Computed values

WC run on CaPtSiGe2 (space group I4mm), (100) surface, 17.4 Å film finished: calculated band gap Eg = 0.0 eV
hybrid DFT (HSE06) run on Ag2 Fe1 Sc3 (space group Cmmm) finished: calculated band gap Eg = 0.0 eV
DFT (PBEsol) run on Co5Cu2 (space group Immm), (100) surface, 4.9 Å film finished: calculated band gap Eg = 0.0 eV
DFT (r2SCAN) run on elemental tantalum (Ta) (space group P63/mmc), (0001)-oriented surface, film 9.3 angstroms in thickness finished: calculated band gap Eg = 0.0 eV [experiment: bulk Ta (Im-3m): band gap = 0 eV (a metal, no gap)]
hybrid DFT (HSE06) run on Ag1 Hf3 (space group Pm-3n) finished: calculated band gap Eg = 0.0 eV
hybrid DFT (HSE06) run on ordered Na2AgI2.5Cl0.5 (space group C2/m) finished: calculated band gap Eg = 3.3 eV
hybrid DFT (HSE06) run on Be1 Na1 P1 (space group P-6m2) finished: calculated band gap Eg = 1.3 eV
DFT (LDA) run on MgSiPAs (space group I212121) finished: calculated band gap Eg = 1.2 eV
hybrid DFT (HSE06) run on Ni1 Pd1 Sn2(11-20) slab (space group P-3m1), film 8.0 angstroms in thickness finished: calculated band gap Eg = 0.0 eV
HSE12s run on Mg2 Pt1(101) slab (space group I4/mcm), film 18.9 angstroms in thickness finished: calculated band gap Eg = 0.0 eV
HISS run on Ag1 Co1 H6 K2 (space group P-3m1) finished: calculated band gap Eg = 3.8 eV
DFT (r2SCAN) run on Cr1 Mo3 W5 (space group Imm2) finished: calculated band gap Eg = 0.0 eV
DFT (r2SCAN) run on Ir2 Ta1 Zr1(110) slab (space group P4/mmm), film 10.5 angstroms in thickness finished: calculated band gap Eg = 0.0 eV
hybrid DFT (HSE06) run on AuCu3 (space group I4/mmm) finished: calculated band gap Eg = 0.0 eV [experiment: AuCu3 (Fm-3m): band gap = 0 eV (a metal, no gap)]
HSEsol run on Bi3 Te4 (space group R-3m), sheet, 2-layer finished: calculated band gap Eg = 0.0 eV
HSEsol run on C4 Hf2 Nb1 V1(010) slab (space group C2/m), film 7.9 angstroms in thickness finished: calculated band gap Eg = 0.0 eV